Computed values

cubic OsNbP in F-43m, No. 216
functional: hybrid DFT (HSE06)
formation enthalpy: -0.60 eV per atom

cubic ScLiC in F-43m, No. 216
functional: PET-OMat-S (machine-learned potential)
remark: without LO-TO splitting
ω_max(Γ): 497 cm-1

cubic Co4NiCu in F-43m, No. 216, keeping the TiNiCo4 lattice
functional: DFT-PBEsol
density of electronic states g(E) within roughly 0.2 eV on either side of the Fermi level: 1.453 states/eV per atom
spin polarization P close to the Fermi level: -76.30 %
largest on-site spin moment: 1.760 μB

tetragonal Ga3AgBa in I4mm, No. 107, +0.8% biaxial strain parallel to (001)
functional: DFT-PBEsol
remark: without LO-TO splitting
ω_max(Γ): 169 cm-1

PtSiS3 in C2/m
functional: r²SCAN+rVV10
average distance from the Pt site to its 4 nearest neighbors: 2.322 Å

orthorhombic Ni2Sr2Si5Ge in Amm2, No. 38
functional: hybrid DFT (HSE06)
theoretical band gap: 0.00 eV

orthorhombic AlZnZr2 in Cmmm, No. 65
functional: DFT-PBEsol
lowest zone-center optical phonon frequency (negative if imaginary): 11.68 cm-1
electron-phonon mass enhancement parameter λ: 0.511
electron mean free path at 300 K: 4.633 nm

rhombohedral PbGa2BaO6 in R-3, No. 148
functional: HISS
atomic volume: 15.2 A^3/atom

Nb2VS3 in R32
functional: DFT (LDA)
density of electronic states g(E) within roughly 0.4 eV on either side of the Fermi level: 0.662 states/eV per atom
mixing energy relative to NbS and VS in the P-6m2 structure: 27.82 meV atom⁻¹

monoclinic InAl2RhMg2 in C2/m, No. 12
functional: BEEF-vdW
density of electronic states g(E) within roughly 0.4 eV on either side of the Fermi level: 0.375 states/eV per atom

tetragonal Al3Ru4W in I4/mmm, No. 139, under uniaxial strain of -2.25% in the [100] direction, other dimensions fixed
functional: DFT-PBEsol
remark: without LO-TO splitting
ω_max(Γ): 383 cm-1

Sn2GeSiO8 in C2/m
functional: MGGAC
theoretical band gap: 2.84 eV

monoclinic RuAsSe in P2_1/c, No. 14
functional: SCAN
theoretical minimum direct energy gap: 1.073 eV

tetragonal CuMgP in P4/nmm, No. 129
functional: PET-OMAD-S (machine-learned potential)
remark: without LO-TO splitting
ω_max(Γ): 374 cm-1

trigonal Ti2Hf2CN3 in P3m1, No. 156
functional: DFT-PBEsol
lowest zone-center optical phonon frequency (negative if imaginary): 94.07 cm-1
ρ_ph(300 K) in the ab plane: 39.69 μΩ·cm
phonon contribution to the c-axis resistivity at 300 K: 15.25 μΩ·cm
electron-phonon mass enhancement parameter λ: 0.493
electron mean free path at 300 K: 5.822 nm

triclinic TlPS2TeSe in P1, No. 1
functional: DFT-PBEsol
remark: doubtful
conduction-band effective mass: 0.14 m0

rhombohedral ZnHg2Mg2S5 in R3m, No. 160
functional: DFT (r2SCAN)
remark: without LO-TO splitting
ω_max(Γ): 390 cm-1

orthorhombic ordered W0.25Mo0.75N in Pmm2, No. 25
functional: MACE-MPA-0 (machine-learned potential)
remark: without LO-TO splitting
ω_max(Γ): 631 cm-1

rhombohedral ZnAg2La in R-3m, No. 166
functional: hybrid DFT (HSE06)
formation enthalpy: -0.25 eV per atom

triclinic VTaZnO6 in P1, No. 1, +1% biaxial strain parallel to (001)
functional: DFT-PBEsol
theoretical band gap: 2.52 eV

orthorhombic Ti2Ba3O7 in Fmm2, No. 42, uniaxial [010] strain of -0.75%
functional: r²SCAN+D3(BJ)+SOC
atomic volume: 14.2 A^3/atom

tetragonal NiRu2W in P4/mmm, No. 123
functional: DFT-PBEsol
density of electronic states g(E) within roughly 0.4 eV on either side of the Fermi level: 0.711 states/eV per atom

orthorhombic SnPdSb2 in Cmmm, No. 65
functional: PET-MAD-S 1.6 (machine-learned potential)
G_Hill: 19.77 GPa
isotropic Young's modulus in the Voigt–Reuss–Hill (VRH) scheme: 54.02 GPa
ν_H: 0.366
longitudinal wave speed c_L in a polycrystal: 3.455 km/s
isotropic aggregate V_S: 1.587 km/s
Θ_D (elastic): 182.6 K

Cs2NaGaF6 in Fm-3m
functional: DFT (LDA)
relative permittivity ε_r (electronic contribution, averaged over directions): 2.387
isotropically averaged refractive index n(λ → ∞): 1.545
signed birefringence (n_ε − n_ω): 0.000

monoclinic ZnTiZrN in P2/m, No. 10
functional: HISS
theoretical band gap: 0.00 eV

rhombohedral Zr2MgC in R3m, No. 160
functional: HSEsol
density of electronic states g(E) within roughly 0.2 eV on either side of the Fermi level: 0.510 states/eV per atom
average v_F: 3.689 10⁵ m/s

monoclinic Ga4SrS7 in C2/c, No. 15
functional: RS-DDH
theoretical minimum direct energy gap: 3.387 eV

D022 niobium trialuminide in I4/mmm, No. 139, -1.6% biaxial strain parallel to (110)
functional: MACE-MPA-0 (machine-learned potential)
lowest zone-center optical phonon frequency (negative if imaginary): 206.2 cm-1

orthorhombic ZnAuZr2 in Cmmm, No. 65
functional: HSE03
remark: without LO-TO splitting
ω_max(Γ): 227 cm-1

Sr2ScPO6 in Fm-3m
functional: DFT (r2SCAN)
remark: without LO-TO splitting
ω_max(Γ): 833 cm-1

tetragonal ZnBeS2 in P-4m2, No. 115, +3% biaxial strain parallel to (001)
functional: DFT (r2SCAN)
strain perpendicular to the (001) plane: -2.947 %

CuInSiTe4 in I-4
functional: DFT-PBEsol
remark: without LO-TO splitting
ω_max(Γ): 347 cm-1